Simulation summary

CoAuCu2Sn4 in P3m1, -3% strain applied along the [11-20] axis
functional: PBE
DOS within ~0.2 eV of E_F: 0.417 states/eV per atom
ΔE vs. the undeformed cell: 4.331 meV/atom
stress along the uniaxial loading direction (positive for tension): -2.223 GPa

C7Si5 in C2
functional: PET-MAD-S 1.6 (machine-learned potential)
remark: without LO-TO splitting
maximum zone-center phonon frequency (no LO-TO splitting): 996 cm⁻¹

CsLaFeTaO6 in F-43m
functional: vdW-DF-C09
remark: doubtful: it includes the strain energy of another functional's geometry
ΔE_f: -2.65 eV atom⁻¹

MgZnTi2O6 in Cm
functional: PBE
directionally averaged hole effective mass (harmonic mean): 1.443 m0

TiSeS in P-3m1, +1.6% strain applied along the [11-20] axis
functional: PBE+D3(BJ)
lattice constant a: 3.417 angstrom
unit cell dimension c: 11.36 angstrom
theoretical density: 4.550 g/cc
mean NN distance: 2.471 angstrom
shortest Se–X distance (X in the first shell): 2.525 angstrom
maximum first-shell bond length around selenium: 2.537 angstrom

In3GaN4 in P3m1
functional: SCAN
V/N: 14.5 Å³/atom

BeZnO2 in P3m1
functional: GW (G0W0 from PBE)
computed minimum direct band gap: 3.955 eV

CuInSSe in R3m, +1% strain applied along the [11-20] axis
functional: PBE
unit cell dimension c: 20.08 angstrom
theoretical density: 5.094 g/cc
mean NN distance: 2.447 angstrom
shortest Se–X distance (X in the first shell): 2.662 angstrom
average Poisson strain: -0.318 %

SbFeO3 in R3m, -1.5% strain applied along the [0001] axis
functional: r2SCAN
net spin moment: 0.00 μ_B/atom

V3Sb in Pm-3n, fixed Ti3Sb cell
functional: PBE
mean NN distance: 2.687 angstrom
mean V-site bond distance (CN = 14): 3.033 angstrom

MgCdSn2O6 in R3, ε_biax = +1.5% in the (10-10) plane, all other strains zero
functional: PBEsol+D3
directionally averaged hole effective mass (harmonic mean): 2.217 m0

tungsten(IV) telluride, isolated sheet
functional: CHGNet 0.3.0 (machine-learned potential)
lowest Γ-point phonon frequency excluding acoustic modes (imaginary reported as negative): 85.10 cm⁻¹